We ran rVV10 on 1T-platinum(IV) sulfide (space group P-3m1, trigonal) (+6.75% shear strain between [11-20] and [0001]) and found that its E_strain is 7.508 meV/atom and its shear stress is 1.845 GPa.

We ran HSE06+BSE on ordered Na0.25Li0.75O (space group P-1, triclinic) (P-1 order with 56% unlike pairs) (remark: doubtful: the cells may differ in a second way, such as a distortion that only some of them made, so their differences needn't come from the stated change) and found that its electron–hole binding energy of the lowest direct excitonic state is 3.178 eV.

We ran r2SCAN meta-GGA on Fe4Co4SiGe3 (space group P-1, triclinic) (remark: doubtful: the cells may differ in a second way, such as a distortion that only some of them made, so their differences needn't come from the stated change) and found that its total energy with respect to the Pm-ordered phase is -5.758 meV/atom.

When B7N4P3 (space group I-4m2, tetragonal) is calculated with GFN1-xTB (tight binding) (remark: without LO-TO splitting), the highest optical phonon frequency at Γ is 1015 cm-1.

We ran HSE06+BSE on C5N4 (space group R3c, rhombohedral) and found that its median photon energy hν for optical transitions is 10.49 eV.

When Cd2BiSbO6 (space group R-3, rhombohedral) is calculated with DFT (PBEsol), the calculated band gap is 2.22 eV.

When TaCoAl (space group P-62m, hexagonal) is calculated with rMS-RPBEl (remark: doubtful: it includes the strain energy of another functional's geometry), the heat of formation is -0.34 eV/atom.

We ran TPSS on LiYO2 (space group P4/nmm, tetragonal) (remark: doubtful) and found that its hole effective mass (harmonic mean over directions) is 1.795 m₀.

When Ca2AgBiTe4 (space group P2/m, monoclinic) is calculated with r2SCAN meta-GGA, the ⟨d_NN⟩ (Te site, 6-fold coordination) is 3.161 Å.

We ran MACE-MPA-0 (machine-learned potential) on PtNi2CuTi4 (space group P4mm, tetragonal) and found that its G_Hill is 37.55 GPa, its E_Hill is 103.4 GPa, its elastic modulus C11 is 156.3 GPa, its elastic modulus C12 is 112.6 GPa, its elastic modulus C13 is 142.1 GPa and its elastic modulus C33 is 204.3 GPa.

When Sr2FeNbO6 (strontium iron niobate) (space group Fm-3m, cubic) is calculated with DFT-LDA, the density of states N(E) averaged over approximately E_F ± 0.2 eV is 0.310 states/eV per atom, the spin polarization near the Fermi level is 7.31 % and the largest atomic spin magnetic moment is 3.566 μ_B.

We ran PET-OMat-S (machine-learned potential) on HfTaNbWC4 (space group Cm) (-1.5% uniaxial strain along [001]) and found that its cell volume per atom is 11.3 Å^3/atom.

When Ba3Pb2Si2 (space group Immm, orthorhombic) is calculated with r2SCAN meta-GGA, the calculated band gap is 0.00 eV.

When Mn3Sn (space group P63/mmc, hexagonal) (at 6 GPa) is calculated with r2SCAN meta-GGA, the calculated band gap is 0.00 eV.

When NaAlS2 (space group R3m, rhombohedral) is calculated with DFT-LDA, the hole effective mass (harmonic mean over directions) is 0.783 m₀.

When Y2WO6 (yttrium oxytungstate) (space group C2/m, monoclinic) is calculated with r2SCAN meta-GGA (remark: doubtful: it includes the strain energy of another functional's geometry), the heat of formation is -3.27 eV/atom. When Y2WO6 (P2/c) is measured, the formation enthalpy is -2929 kJ/mol.